DFT results

r2SCAN run on ScHf4N4 (I4/m) finished: lattice constant a = 7.185 Å, lattice parameter c = 4.496 Å, crystal density = 11.66 g/cm^3, avg. NN distance rNN = 2.185 Å
r2SCAN run on ordered Mg₀.₈Zn₀.₂Se (R-3m) finished: ΔEf = -1.27 eV per atom
r2SCAN+rVV10 run on K2TaBiO6 (Fm-3m) finished: theoretical direct gap Eg,dir = 1.275 eV
r2SCAN+SOC run on PdPtF₆ (R-3), under uniaxial strain of -0.5% in the [0001] direction finished: density of states within about 0.2 eV of the Fermi energy = 1.099 states/eV per atom
PBEsol run on Sr2PbO4-type Cd₂SnO₄, -2.4% (100) biaxial strain finished: E_strain = 10.84 meV per atom, mean in-plane stress σ∥ (positive = tensile) = -5.860 GPa
r2SCAN+D3(BJ)-ATM run on BiGaO₃ (Cm) finished: volume = 12.9 A^3/atom
HSE06 run on Na₃AuSe₂ (R-3c) finished: theoretical direct gap Eg,dir = 3.573 eV
PBEsol run on Sc₃CuGaAl₂Ge₂ (Amm2) finished: bulk elastic modulus = 99 GPa